DFT results

| Compound | Symmetry | System | Theory | DOS within ~0.4 eV of E_F [states/eV per atom] |
|---|---|---|---|---|
| Y2NiGe3 (yttrium nickel germanide) | P6/mmm | neutral Ni vacancy, 24-atom cell | DFT (r2SCAN) | 0.349 |